Simulation summary

SnHf₈Cr₈Ag₇S₃₂ (Fmm2)
functional: hybrid DFT (HSE06)
computed E_gap: 0.0 eV

TlPd₅P (P4/mmm)
functional: DFT (r2SCAN)
heat of formation: -0.5 eV atom⁻¹